First-principles data

- monoclinic zirconium(IV) oxide [#14], C on the O site next to Al on the Zr site, charge +2, spin 1/2, on the O site with 3 Zr at a mean 2.09 Å, about C1 symmetry, nucleus: Zr with 6 O at 2.02 to 2.29 Å and 1 C at 2.63 Å, 2.63 Å from the atom with the most spin: DD-PBE0 on HSE06 geometries (remark: the isotropic part lacks core polarization) axial hyperfine parameter b of ⁹¹Zr (defined by A∥ = a + 2b) -8.00 MHz